First-principles data

| crystal | symmetry | case | method | result | experiment |
|---|---|---|---|---|---|
| VHfSe$_{4}$ | P2/m | - | PBE+D3(BJ) | ρ$_{calc}$ 7.044 g cm⁻³; mean distance to the closest neighbouring atom 2.549 Å; lattice constant a 5.927 Å; b 3.533 Å; unit-cell edge length c 6.140 Å; cell angle beta (conventional cell) 90.10 ° | - |
| AlInO$_{3}$ | Cm | - | DFT-PBEsol | ρ$_{calc}$ 5.689 g cm⁻³; mean distance to the closest neighbouring atom 1.896 Å; lattice constant a 12.05 Å; b 3.133 Å; unit-cell edge length c 5.906 Å; cell angle beta (conventional cell) 96.25 ° | - |
| GaInNAs | R3m | - | DFT-PBEsol | ρ$_{calc}$ 6.032 g cm⁻³; mean distance to the closest neighbouring atom 2.129 Å; lattice constant a 3.754 Å; unit-cell edge length c 18.51 Å; average distance from the N site to its 4 nearest neighbors 2.176 Å | - |
| Ga$_{6}$O | R$\bar{3}$m | - | DFT (r2SCAN) | ρ$_{calc}$ 5.032 g cm⁻³; mean distance to the closest neighbouring atom 2.104 Å; lattice constant a 7.348 Å; unit-cell edge length c 18.39 Å; Ga-site bond distance averaged over the first neighbor shell 2.480 Å | - |
| gallium phosphide | P6$_{3}$/mmc | - | rev-vdW-DF2 | ρ$_{calc}$ 3.383 g cm⁻³; mean distance to the closest neighbouring atom 2.257 Å; lattice constant a 3.909 Å; average distance from the Ga site to its 3 nearest neighbors 2.257 Å | GaP (cubic -43m, F-43m): density = 4.13 g/cm³ |
| RuCu4 | R-3m | - | DFT (r2SCAN) | ρ$_{calc}$ 9.758 g cm⁻³; mean distance to the closest neighbouring atom 2.535 Å; lattice constant a 2.583 Å; unit-cell edge length c 31.39 Å; average distance from the Ru site to its 12 nearest neighbors 2.611 Å | - |
| Ni$_{7}$Pd | C2/m | - | DFT-PBEsol | ρ$_{calc}$ 9.779 g cm⁻³; mean distance to the closest neighbouring atom 2.450 Å; lattice constant a 8.645 Å; b 4.999 Å; unit-cell edge length c 4.315 Å; cell angle beta (conventional cell) 109.6 ° | - |
| CsCl-type AlPd | - | (110) plane strained biaxially by +0.5% | DFT-PBE | ρ$_{calc}$ 7.567 g cm⁻³; mean distance to the closest neighbouring atom 2.661 Å; min. Al–1NN distance 2.661 Å; largest Al–ligand distance in the first coordination shell 2.678 Å; strain perpendicular to the (110) plane -0.458 % | unstrained AlPd (cubic, Pm-3m): density = 7.812 g/cm³ (phase stable above 1128 K, X-ray) |
| ScB12 | Fm-3m | -0.75% biaxial strain in the (110) plane | DFT-PBEsol | ρ$_{calc}$ 2.935 g cm⁻³; mean distance to the closest neighbouring atom 1.756 Å; min. B–1NN distance 1.667 Å; largest B–ligand distance in the first coordination shell 1.763 Å; strain perpendicular to the (110) plane 0.252 % | unstrained ScB12 (cubic, Fm-3m): density = 2.836 g/cm³ (X-ray density) |
| Sn$_{2}$Cu$_{3}$Co$_{3}$ | R3m | - | DFT (LDA) | ρ$_{calc}$ 9.039 g cm⁻³; mean distance to the closest neighbouring atom 2.408 Å; lattice constant a 3.926 Å; unit-cell edge length c 24.97 Å; Cu-site bond distance averaged over the first neighbor shell 2.585 Å | - |
| ordered CuIn$_{0.5}$Ga$_{0.5}$O$_{2}$ | C2/m | - | DFT-PBEsol | ρ$_{calc}$ 6.382 g cm⁻³; mean distance to the closest neighbouring atom 1.892 Å; lattice constant a 11.60 Å; b 3.122 Å; unit-cell edge length c 5.459 Å; cell angle beta (conventional cell) 98.57 ° | - |
| titanium dioxide | P3$_{1}$21 | - | DFT-PBEsol | ρ$_{calc}$ 2.245 g cm⁻³; mean distance to the closest neighbouring atom 1.808 Å; lattice constant a 5.712 Å; unit-cell edge length c 6.273 Å; average distance from the Ti site to its 4 nearest neighbors 1.808 Å | TiO2 (tetragonal): density = 4.25 g/cm³ (theoretical (fully dense)) |
| SnGeSb$_{2}$S$_{5}$ | R3m | - | rev-vdW-DF2 | ρ$_{calc}$ 4.575 g cm⁻³; mean distance to the closest neighbouring atom 2.666 Å; lattice constant a 3.892 Å; unit-cell edge length c 49.40 Å; S-site bond distance averaged over the first neighbor shell 2.773 Å | - |
| 1T-PtSe2 | P-3m1 | - | PBE+D3(BJ) | ρ$_{calc}$ 9.877 g cm⁻³; mean distance to the closest neighbouring atom 2.526 Å; lattice constant a 3.772 Å; unit-cell edge length c 4.818 Å; average distance from the Se site to its 3 nearest neighbors 2.526 Å | density = 9.53 g/cm³, a = 3.724, c = 5.062 Å (trigonal, C6) |
| Ga$_{4}$InBN$_{6}$ | Cm | - | DFT-PBEsol | ρ$_{calc}$ 6.128 g cm⁻³; mean distance to the closest neighbouring atom 1.831 Å; lattice constant a 11.65 Å; b 3.153 Å; unit-cell edge length c 7.473 Å; cell angle beta (conventional cell) 105.3 ° | - |
| RuTiPb$_{2}$O$_{6}$ | P4/mmm | - | DFT-PBE | ρ$_{calc}$ 8.745 g cm⁻³; mean distance to the closest neighbouring atom 2.136 Å; lattice constant a 3.956 Å; unit-cell edge length c 8.000 Å; average distance from the Pb site to its 12 nearest neighbors 2.808 Å | - |